{"formula": "Ba2Mg6ZnGa", "sg": "R-3m", "xc": "DFT (r2SCAN)", "size of the Mg NMR quadrupolar coupling CQ [MHz]": 7.99, "highest ν_NQR(Mg) [MHz]": 2.36, "EFG tensor eigenvalue Vzz for Zn [×10²¹ V/m²]": 0.19, "asymmetry parameter η of the Zn EFG tensor": 0.00, "size of the Zn NMR quadrupolar coupling CQ [MHz]": 0.573, "highest ν_NQR(Zn) [MHz]": 0.172}
{"formula": "Hf4Sn2CN", "sg": "P-3m1", "xc": "DFT (r2SCAN)", "size of the N NMR quadrupolar coupling CQ [MHz]": 0.176, "highest ν_NQR(N) [MHz]": 0.132}
{"formula": "C₂EuMgO₆", "sg": "#148", "xc": "DFT (r2SCAN)", "size of the O NMR quadrupolar coupling CQ [MHz]": 7.60, "highest ν_NQR(O) [MHz]": 2.03}
{"formula": "CuHLiO₅S", "sg": "#11", "xc": "r²SCAN+U", "size of the Cu NMR quadrupolar coupling CQ [MHz]": 88.0, "highest ν_NQR(Cu) [MHz]": 45.6, "EFG tensor eigenvalue Vzz for H [×10²¹ V/m²]": 4.15, "asymmetry parameter η of the H EFG tensor": 0.01, "size of the H NMR quadrupolar coupling CQ [MHz]": 0.286, "highest ν_NQR(H) [MHz]": 0.216}
{"formula": "BiF₆Na₂Rb", "sg": "#146", "xc": "DFT (r2SCAN)", "size of the Bi NMR quadrupolar coupling CQ [MHz]": 188, "highest ν_NQR(Bi) [MHz]": 31.3}
{"formula": "ungemachite (K₃Na₈Fe(NO₃)₂(SO₄)₆·6H₂O)", "xc": "r²SCAN+U+rVV10", "size of the S NMR quadrupolar coupling CQ [MHz]": 5.32, "highest ν_NQR(S) [MHz]": 2.67}
{"formula": "Be₉HfMo₂", "sg": "#166", "xc": "DFT (r2SCAN)", "size of the Mo NMR quadrupolar coupling CQ [MHz]": 2.18, "highest ν_NQR(Mo) [MHz]": 0.653}
{"formula": "GeNdPd₂", "sg": "#62", "xc": "DFT (r2SCAN)", "size of the Ge NMR quadrupolar coupling CQ [MHz]": 24.0, "highest ν_NQR(Ge) [MHz]": 3.70}
{"formula": "AlHfRh", "sg": "#189", "xc": "DFT (r2SCAN)", "size of the Al NMR quadrupolar coupling CQ [MHz]": 3.23, "highest ν_NQR(Al) [MHz]": 0.959}
{"formula": "InLa₂O₆Rb₃", "sg": "#12", "xc": "DFT (r2SCAN)", "size of the In NMR quadrupolar coupling CQ [MHz]": 70.7, "highest ν_NQR(In) [MHz]": 11.8}
{"formula": "BaGa₂Zn₂", "sg": "#139", "xc": "DFT (r2SCAN)", "size of the Ga NMR quadrupolar coupling CQ [MHz]": 23.4, "highest ν_NQR(Ga) [MHz]": 11.7}
{"formula": "F₆GaRbSr", "sg": "#149", "xc": "DFT (r2SCAN)", "size of the Sr NMR quadrupolar coupling CQ [MHz]": 70.4, "highest ν_NQR(Sr) [MHz]": 11.7, "EFG tensor eigenvalue Vzz for Ga [×10²¹ V/m²]": 0.58, "asymmetry parameter η of the Ga EFG tensor": 0.00, "size of the Ga NMR quadrupolar coupling CQ [MHz]": 2.41, "highest ν_NQR(Ga) [MHz]": 1.21}
{"formula": "BeCsS₄U", "sg": "#11", "xc": "r²SCAN+rVV10", "size of the Be NMR quadrupolar coupling CQ [MHz]": 0.111, "highest ν_NQR(Be) [MHz]": 0.057}
{"formula": "GeSb₂Sr₅", "sg": "#62", "xc": "r²SCAN+rVV10", "size of the Sb NMR quadrupolar coupling CQ [MHz]": 61.4, "highest ν_NQR(Sb) [MHz]": 16.4}
{"formula": "C10H14N2O6S2", "sg": "P21/c", "xc": "r²SCAN+rVV10", "size of the S NMR quadrupolar coupling CQ [MHz]": 1.78, "highest ν_NQR(S) [MHz]": 0.965}
{"formula": "Ti2Ta2VB6", "sg": "Cmmm", "xc": "DFT (r2SCAN)", "size of the Ta NMR quadrupolar coupling CQ [MHz]": 607, "highest ν_NQR(Ta) [MHz]": 127, "EFG tensor eigenvalue Vzz for V [×10²¹ V/m²]": -4.60, "asymmetry parameter η of the V EFG tensor": 0.81, "size of the V NMR quadrupolar coupling CQ [MHz]": 5.78, "highest ν_NQR(V) [MHz]": 1.15}